Simulation summary

K2Ba2SCl4 [Cm, monoclinic] was studied in r2SCAN, where its volumetric mass density equals 3.07 g/cm^3, its energy above the convex hull of competing phases equals 24 meV/atom and its cohesive energy per atom equals 4.04 eV atom⁻¹. Within r2SCAN, GeTaO4 [Imma] is found to have a volumetric mass density of 6.07 g/cm^3, an energy above the convex hull of competing phases of 56 meV/atom and a cohesive energy per atom of 6.29 eV atom⁻¹.